| compound | space group | case | theory | surface energy γ [J m-2] |
|---|---|---|---|---|
| Fe2RuTe3Se3 | No. 19 | (001) face, non-spin-polarized | r2SCAN+rVV10 | 1.1 |